Zn5AgSi (P4/mmm) by DFT-HSE06 -> ΔHf 0.07 eV per atom
La2ZnO4 (I4/mmm) by DFT-PBEsol -> ΔHf -2.83 eV per atom
RbSrBiBr6 (P312) by PET-OMAD-S (machine-learned potential) -> ΔHf -1.57 eV per atom
Hf2Pt2S2Te5Se (Cm) by DFT-PBEsol -> ΔHf -0.66 eV per atom
Hg2Ge2P3As (C2) by mBEEF -> ΔHf 0.01 eV per atom
Na2Te5 (C2/m) by WC (remark: doubtful: it includes the strain energy of another functional's geometry) -> ΔHf -0.36 eV per atom
TiVNb2O8 (Immm) by AM05 (remark: doubtful: it includes the strain energy of another functional's geometry) -> ΔHf -2.60 eV per atom
In3Al3N2Sb4 (P3m1) by DFT (LDA) -> ΔHf 0.05 eV per atom
Rb2H2SSe (Pm) by optB88-vdW -> ΔHf -0.94 eV per atom
LaIn4AgS8 (R3m) by DFT-HSE06 -> ΔHf -0.89 eV per atom
KLiBe2Sb2 (P-3m1) by DFT (LDA) (remark: doubtful: it includes the strain energy of another functional's geometry) -> ΔHf -0.25 eV per atom
SrPbCl4 (P4/mmm) by r2SCAN+rVV10 -> ΔHf -2.18 eV per atom
Li2TlAsSe4 (I-42m) by MACE-MPA-0 (machine-learned potential) -> ΔHf -0.59 eV per atom
YVB4 (P6/mmm) by optB88-vdW (remark: doubtful: it includes the strain energy of another functional's geometry) -> ΔHf -0.69 eV per atom
CaTl2O2 (R-3m) by r2SCAN+D3(BJ) -> ΔHf -1.77 eV per atom
W2IrPt (I4/mmm) by DFT-r2SCAN -> ΔHf -0.24 eV per atom
RbZnP (P-6m2) by DFT-PBEsol -> ΔHf -0.42 eV per atom
ZrSn3S7Se (R3m) by DFT (LDA) (remark: doubtful: it includes the strain energy of another functional's geometry) -> ΔHf -0.77 eV per atom
barium zinc oxysulfide (BaZnOS) (P3m1) by DFT-r2SCAN -> ΔHf -1.97 eV per atom
MgCd2HgSe4 (I-42m) by PET-MAD-S 1.6 (machine-learned potential) -> ΔHf -0.81 eV per atom
PbGeSi4 (Imm2) by PET-OMAD-S (machine-learned potential) -> ΔHf 0.21 eV per atom
Mg2Lu2Zr (I4/mmm) by DFT-r2SCAN -> ΔHf -0.05 eV per atom
CaYCuZn (F-43m) by DFT-PBEsol -> ΔHf -0.18 eV per atom
BeZr (Cmcm) by DFT-PBEsol -> ΔHf -0.07 eV per atom